Ba2 F2 S2 Zn1 [P-4m2, No. 115]; r2SCAN meta-GGA; compression modulus 59 GPa